First-principles data

HfNiCuAl in Imm2
functional: r2SCAN
volume: 14.2 Å3/atom

Ca4MgTe5 in Immm, +2% biaxial strain in the (001) plane, other dimensions held
functional: r2SCAN
strain-induced change in total energy: 7.413 meV per atom
⟨σ_∥⟩ (tension positive): 1.817 GPa

CdO2 (cadmium peroxide) in Pa-3, with the lattice vectors of MgO2
functional: HSE06+BSE
lowest direct exciton binding energy: 0.882 eV
lowest bright exciton energy: 3.167 eV
589 nm refractive index with excitonic contributions included: 1.968

La2Ni2Al in Immm
functional: r2SCAN
theoretical energy gap: 0.00 eV

TlSiS3 in P-31m, under biaxial strain of +1% in the (0001) plane
functional: r²SCAN+D3(BJ)
volume: 23.0 Å3/atom

CaScRh2 in P4/mmm
functional: r2SCAN
remark: doubtful
N(E) within ~0.2 eV of E_F: 0.388 states/eV per atom
mean Fermi velocity ⟨v_F⟩: 6.584 10⁵ m/s

In2C3 in C2/m
functional: HSE06
N(E) within ~0.2 eV of E_F: 0.066 states/eV per atom

SrKTlO2 in C2/m
functional: vdW-DF-C09
enthalpy of formation: -1.98 eV atom⁻¹

monoclinic indium monoselenide
functional: rev-vdW-DF2
volume: 26.9 Å3/atom

ZnLaAg2 in R-3m
functional: PET-OMAD-S (machine-learned potential)
bulk elastic modulus: 63 GPa

Sc3Se2S2 in C2/m, under biaxial strain of +2% in the (001) plane
functional: r2SCAN
volume: 21.9 Å3/atom

AuNiP in P4/nmm
functional: revTPSS
volume: 13.9 Å3/atom